Calculated properties

Au on Ge's site in rutile GeO2 (P42/mnm) (charge 0, spin 1/2, about C2h symmetry, nucleus: O with 2 Ge at 1.87 to 1.92 Å and 1 Au at 1.96 Å, 1.96 Å from the atom with the most spin, mean of 2 alike) was studied in HSE06, where its principal component of A(¹⁷O) with the smallest absolute value equals -6.52 MHz, its intermediate-magnitude principal value of the ¹⁷O hyperfine tensor equals -6.80 MHz, its ¹⁷O HFC principal value A<sub>ii</sub> (greatest in magnitude) equals -14.9 MHz and its core-polarization contribution to the ¹⁷O isotropic hyperfine coupling constant equals 1.60 MHz.
gaseous BMe2(CH2SiMe3) (name: dimethyl(trimethylsilylmethyl)borane) was studied in G0W0@ωB97X-D3(BJ)//ωB97X-D3(BJ), where its ionization energy of occupied level 1, counted from the highest, degenerate levels grouped equals 10.2 eV, its ionization energy of occupied level 2, counted from the highest, degenerate levels grouped equals 10.8 eV, its ionization energy of occupied level 3, counted from the highest, degenerate levels grouped equals 11.0 eV, its ionization energy of occupied level 4, counted from the highest, degenerate levels grouped equals 11.6 eV, its ionization energy of occupied level 5, counted from the highest, degenerate levels grouped equals 13.2 eV and its ionization energy of occupied level 6, counted from the highest, degenerate levels grouped equals 13.6 eV.
Intact adsorbed benzotriazole on bare monoclinic ZrO2(-111) (coverage 0.75 per nm²) was studied in r2SCAN on r2SCAN+rVV10 geometries, where its change in vacuum level on adsorption (after minus before) equals -1.22 eV.
Be on Ga's site next to a vacancy of As in zinc-blende GaAs (F-43m) (net spin 0 μB at charge 0 and 1 μB at charge -1, in a metastable form at charge 0) was studied in HISS (remark: one charge is never the lowest (negative U)), where its ΔQ (0/-1) equals 4.96 amu^½ Å and its maximum displacement of any atom between the q = 0 and q = -1 geometries equals 0.55 angstrom.
Li-Hf co-doped h-BN-like AlN (8.33% Li, 16.7% Hf of cation sites), constrained to be planar (σ = 0, single SQS configuration, Al<sub>36</sub>Hf<sub>8</sub>Li<sub>4</sub>N<sub>48</sub>) was studied in r2SCAN+rVV10 (remark: not checked against measurements), where its total energy difference with respect to the wurtzite phase equals 99.3 meV per formula unit.
a C dangling bond (backed by three Si, a C adatom over a second-layer C) with added NH2 near the interface of SiO2 on the polar faces of 4H-SiC (0.4 Å from interface 1 on the amorphous SiO<sub>2</sub> side, Si-face (0001) 4H-SiC/SiO<sub>2</sub> interface) was studied in r2SCAN (remark: one site in one model; the site was built around H, so may be tight; a lower structure may be missing; its depth differs with its charge; not checked against measurements), where its NH<sub>2</sub>-radical binding energy (bound if >0), q = 0 before and after binding equals 3.59 eV and its binding energy (positive if bound) relative to a free NH2 radical (Fermi level at the CBM of 4H-SiC) equals 3.59 eV.
a bilayer of GaSe-type GaInS2 (S-In-Ga-S from the bottom) on ZrS2 in AbC AbbA stacking (stacking listed bottom to top, anions in uppercase, layers strained to a common in-plane lattice constant) was studied in rev-vdW-DF2 (remark: not checked against measurements), where its VBM energy with the top-side vacuum level set to zero equals -6.199 eV and its E<sub>C</sub> − E<sub>vac</sub>,top equals -5.082 eV.
Within HSE06-D3(BJ)//r2SCAN+rVV10, a neutral Se atom on As's site in clean GaAs(001)-c(4×4)β surface (1.28 nm² surface cell) (remark: r2SCAN+rVV10 missed its lab check; may include the trapping of the dopant's carrier; the dopant has lost some of that site's bonds) is found to have a segregation energy from the eighth atomic layer to the second atomic layer (a fourfold site next to two anions) (negative if favourable) of -0.39 eV and a segregation energy from the eighth atomic layer to the second atomic layer (a threefold site next to one anion) (negative if favourable) of -0.98 eV.
The band of the twist of CH2 bonded to C and N (mixed with the wag of CH2 bonded to C and N; one mode per cell) at the reacting site after the step O-H* + (O)2Hf(NEtMe)2* → (O)3Hf(NEtMe)* + HNEtMe (earlier: Hf(NEtMe)4 binds at O-H and loses NEtMe as HNEtMe, then the grafted group loses NEtMe as HNEtMe to another O-H) on amorphous SiO<sub>2</sub> with 4.1 OH/nm² (cell area 1.5 nm²) was studied in rev-vdW-DF2 (remark: such values missed their lab check in r2SCAN+rVV10; one small patch, and a learned potential made the glass; the product may have lower forms), where its harmonic frequency equals 1296 1/cm.
Within rev-vdW-DF2, SiCl adsorbed on Si-terminated Mo3Si(110) precovered with 11.8 O per nm² (1.35 nm² cell) (remark: this method missed its lab check on clean surfaces; the surface itself rearranges; the layer rearranges into a higher form than its reference, and a lower one may exist; an adsorbed state may be short-lived; the layer has a lower arrangement that the search missed) is found to have a formation energy E<sub>f</sub> with respect to gaseous SiH<sub>4</sub>, HCl and H<sub>2</sub> of -0.69 eV.
O vacancy in amorphous In–Si–O with a cation ratio In:Si of 14:1 (mean across sites, E<sub>F</sub> at CBM, reservoir ½O<sub>2</sub>) was studied in HISS (remark: a learned potential made the glass; not checked against measurements; some of its traps are shallow in r2SCAN, and may ionise in a larger cell), where its energy of formation for charge state 0 equals 3.89 eV.
C in an interstitial position adjacent to Pt on a lattice site in silicon (Si) (total spin moment of 0 μB in the 0 charge state and 1 μB in the -1 charge state, with a metastable structure in the 0 charge state) was studied in HSE06 (remark: the same atoms are lower as another defect; a lower electronic state was found; such energies were too low in their lab check), where its vertical transition energy for radiative electron capture, initial charge state 0 equals 0.35 eV, its vertical defect-to-conduction-band transition energy, initial charge -1 equals 1.03 eV, its vertical photoluminescence energy for hole capture at charge -1 equals 0.11 eV and its vertical photoionisation energy for hole release from charge state 0 equals 0.79 eV.
The reaction Ba* + 2 F* + H2(g) → Ba vacancy + BaHF(g) + HF(g) at a top Ba atom (originally bonded to 7 F) on BaF2(111) (1.48 nm² cell) was studied in ωB97M-V//r2SCAN+rVV10 (remark: r2SCAN+rVV10 missed its lab check on which materials etch), where its energy of the overall reaction per atom removed equals 8.46 eV.
Au in an interstitial position in gallium(III) nitride (GaN) (charge +2, spin 1/2, about Cs symmetry, nucleus: N with 4 Ga at 1.92 to 1.95 Å, 2.91 Å from the atom with the most spin, mean of 2 alike) was studied in HSE06, where its ¹⁴N principal hyperfine coupling constant (smallest in magnitude) equals 2.01 MHz, its intermediate-magnitude principal value of the ¹⁴N hyperfine tensor equals 2.05 MHz, its largest-magnitude principal component of the nitrogen-14 hyperfine interaction equals 7.39 MHz and its core spin-polarisation contribution to the ¹⁴N Fermi contact term equals -1.66 MHz.
Within optB86b-vdW on r2SCAN geometries, K diffusion by exchange with a vacancy in rhodium silicide (RhSi) (Pnma) (replacing silicon, paired with a silicon vacancy, b the shortest and c the longest axis) (remark: not checked against measurements; activation energies built on it missed their lab check) is found to have an activation energy for migration in the [010] direction of 2.22 eV, an upper bound on the migration barrier for three-dimensional diffusion of 2.92 eV and an E<sub>saddle</sub>,max (solute hops) − E<sub>min</sub> (solute–vacancy pair) of 2.22 eV.
The etch step SF4(g) → 2 F (each on 1 In) + SF2 (on 1 As) (SF4 breaking its S-F bond) on adsorbate-free InAs(110) (1.57 nm² surface cell) was studied in RPBE//r2SCAN+rVV10 (remark: not checked against measurements), where its E(product) − E(separated reactants) equals -0.73 eV.
the reactant complex of the gas-phase reaction MoH2Cp2 + SiF(OSiH3)3 → MoH2CpF + Si(OSiH3)3(cyclo[CHCHCHCHCH]) (singlet; second reactant: a molecular model of a fluoride; surface modeled: silica) was studied in ωB97X-D3(BJ), where its ΔS with respect to the free reactants at 298 K and 1 bar equals -180.5 J/(mol K) and its overall charge on the first reactant's atoms by Hirshfeld (stockholder) partitioning equals 0.07 e.
Within harmonic transition-state theory on rev-vdW-DF2, the reaction CH3CH2I* → C2H5* + I* on Ru(0001) precovered with 1.9 (EtCp) per nm² (1.59 nm² cell) (remark: this method missed its lab check on clean surfaces' barriers; any barrier to entering the layer is left out; further bonds break past the saddle) is found to have a common logarithm of the reaction probability per surface collision from the gas phase at 300 °C, layer blocking not included of 0.0.
a bilayer of GaSe-type Ga2SeTe (Se-Ga-Ga-Te from the bottom) on ZrSe2 in AbC AbbA stacking (stacking listed bottom to top, anions in uppercase, layers strained to a common in-plane lattice constant) was studied in r2SCAN+rVV10 (remark: not checked against measurements), where its theoretical E<sub>gap</sub> equals 0.35 eV.
An O atom (neighbours In at 2.05 Å (which has 6 O), In at 2.13 Å (6 O), In at 2.14 Å (6 O)) in am-In<sub>2</sub>O<sub>3</sub> (sample 6, generated by quenching, no defect introduced, smeared by 1 eV, energy axis anchored to the peak position measured for ZnO) was studied in r2SCAN with half a core hole (remark: such values missed their lab check; a learned potential made the glass), where its leading-edge position of the O K-edge XAS at σ<sub>abs</sub> = 0.25 Mb equals 531.20 eV, its O K-edge XAS intensity-weighted average energy (IWAE, 528–548 eV) equals 538.34 eV, its location of the 1st of 3 maxima in the O K-edge absorption cross-section equals 533.3 eV, its O K-edge NEXAFS peak energy (2nd peak out of 3) equals 536.8 eV and its O K-edge photoabsorption peak location (no. 3 of 3) equals 538.8 eV.
Within r2SCAN ΔSCF on r2SCAN+rVV10 geometries, a C atom (in C4H10NSi; bonded to 2 H, N and C; one of 2 alike) of reacted SiH3(NEt2) (split into C4H10NSi (on Rh) and 3 × H (on Rh)) on Rh(111) (clean surface) (surface coverage 1.01 nm⁻²) (remark: not checked against measurements; other products may be lower; the hole is probably overscreened in this small cell) is found to have a core-level C 1s binding-energy shift (relative to C bonded to 2 H, N and C in gaseous SiH3(NEt2), after adding the adsorbate-free surface's work function) of -0.62 eV and a final-state (screening) part of the C 1s shift (relative to C bonded to 2 H, N and C in gaseous SiH3(NEt2), after adding the adsorbate-free surface's work function) of -1.67 eV.
Within r2SCAN, an In atom (bonded to 5 O at 2.15 to 2.22 Å) in amorphous oxide with a metal composition of In:Ga:Zn = 1:2:1 (quenched sample no. 7, free of defects) (remark: such values missed their lab check, which had only other elements; a learned potential made the glass) is found to have a ¹¹⁵In quadrupole coupling C_Q (eQV_zz/h) of -161 MHz and an asymmetry parameter of the nuclear quadrupole interaction of 0.83.
Within HISS, an O vacancy defect adjacent to Si on the Hf site in monoclinic hafnia (P2<sub>1</sub>/c) (O site, CN = 3 (Hf), d<sub>avg</sub> = 2.08 Å, M = 1 μB (q = +1), 0 μB (q = 0), metastable at q = 0) (remark: one charge is never the lowest (negative U); the host also self-traps holes; such values missed their lab check) is found to have a vertical photoluminescence energy for hole capture at charge 0 of 3.96 eV and a vertical photoionisation energy for hole release from charge state +1 of 6.44 eV.
An O atom (bonded to 4 Zn at 1.88 to 2.08 Å) (the lower in coupling of 2 such) in amorphous Ga-Zn mixed oxide with a molar Ga-to-Zn ratio of 1:5 (quenched sample no. 4, free of defects) was studied in HSE06 on r2SCAN geometries (remark: such values missed their lab check; a learned potential made the glass), where its ¹⁷O QCC (C_Q) equals 2.82 MHz.
F on the O site in zircon-type ZrSiO<sub>4</sub> (total spin moment of 1 μB in the 0 charge state and 0 μB in the -1 charge state, with a metastable structure in the 0 charge state) was studied in HSE06 (remark: one charge is never the lowest (negative U); such barriers missed their lab check, and real ones can be far lower), where its classical activation energy for electron capture at charge 0, from the CC diagram equals 0.00 eV, its Marcus-theory energy barrier to electron capture, initial charge 0 equals 0.00 eV, its classical h⁺ capture barrier (CCD curve crossing, q<sub>initial</sub> = -1) equals 1.79 eV and its Marcus barrier height for hole trapping at the defect with charge -1 equals 1.21 eV.
Al on Ga's site next to Mg on Ga's site in β-Ga2O3 (C2/m) (charge +1, spin 1, on the Ga site with 6 O at a mean 2.00 Å and the Ga site with 6 O at a mean 2.00 Å, about C1 symmetry) was studied in DD-PBE0 on HSE06 geometries, where its integrated spin density summed over all Al sites equals -0.01 electrons, its integrated spin density summed over all Ga sites equals -0.02 electrons, its integrated spin density summed over all Mg sites equals -0.01 electrons and its integrated spin density summed over all O sites equals 2.04 electrons.
Sb_6 cluster adsorbed on Al(111) (best structure from the search, no reaction with the substrate) was studied in RPBE (remark: the same calculation in r2SCAN+rVV10 missed its lab check), where its energy released per atom when isolated adatoms aggregate into the cluster (positive if exothermic) equals -0.25 eV, its energy to remove one atom from the cluster as an isolated adatom equals -0.26 eV, its per-atom atomization energy of the supported cluster, to free atoms and the bare surface equals 2.60 eV, its splitting energy into 4-atom + 2-atom adsorbed clusters equals -0.22 eV and its splitting energy into 3-atom + 3-atom adsorbed clusters equals -0.40 eV.
a shorted capacitor of polar (Pca21) Hf0.5Zr0.5O2 (001) between Mo(110) electrodes (8 cation planes thick, ordered alloy, bcc Mo strained to fit the film, abrupt single-domain model, polarization counted from cubic fluorite, polarized from bottom to top, with one added O atom between cation planes 7 and 8 from the bottom, one per 79 Å², neutral cell) was studied in LDA on r2SCAN+rVV10 geometries (remark: not checked against measurements; the defect may be spread over several sites), where its ΔE<sub>f</sub>(added O), O<sub>2</sub> reference at 0 K, uncorrected equals -3.50 eV.
Within RPBE, an unsaturated bond on a Ge atom bonded to three other Ge atoms, close to the interface of GeO<sub>2</sub> on Ge(001) (0.9 Å into the Ge from interface 1, total charge 0, reaction: Ge• + H2O → Ge-OH + H) (remark: one path at one site in one model; the bonds that change differ from those named; the released atom ends up bonded, not free; may include a change elsewhere in the stack; not checked against measurements) is found to have an energy of the transition state relative to the final state of 0.27 eV.
Within r2SCAN, HfO<sub>2</sub>:(Sr,W) in the polar Pca2₁ phase, on 3.12% and 3.12% of cation sites respectively (σ = 0, single SQS configuration, Hf<sub>30</sub>SrWO<sub>64</sub>) (remark: not checked against measurements) is found to have a mean optical dielectric constant of 4.75.
Within LAK on r2SCAN geometries, an O atom (bonded to 3 In and 1 Zn; 3.77 Å from the defect) at an O vacancy holding one H (charge -1; as H on metal; the missing O was bonded to 2 In and 2 Zn; nearest metals Zn at 1.8 Å, Zn at 1.9 Å, In at 2.4 Å, In at 3.1 Å and Zn at 3.5 Å) in amorphous oxide with a metal composition of In:Ga:Zn = 2:1:3 (remark: such values missed their lab check; a learned potential made the glass; the structure isn't a minimum in HSE06; it may ionize in a larger cell; metals trap two of the electrons, and in HSE06 such forms are almost never as stable as charge +1) is found to have a ¹⁷O QCC (C_Q) of 2.53 MHz.
Within HSE06, Mn on the Hf site in HZO (HfZrO<sub>4</sub>) (Pc) (polar orthorhombic phase, Hf and Zr in alternate (001) planes, charge 0, spin 3/2, about C1 symmetry, nucleus: O with 1 Mn at 1.85 Å and 2 Zr at 2.06 to 2.23 Å, 1.85 Å from the atom with the most spin) is found to have a ¹⁷O Fermi contact term of -0.58 MHz, an axial component of the ¹⁷O hyperfine tensor, (A∥ − A<sub>iso</sub>)/2 of 5.15 MHz, an oxygen-17 quadrupole coupling constant (QCC) of -5.41 MHz, a nuclear quadrupole coupling asymmetry η of 0.42, a net unpaired spin inside the atomic Voronoi polyhedron of -0.012 electrons and a p contribution to the site's PAW-sphere spin magnetisation of -0.024 electrons.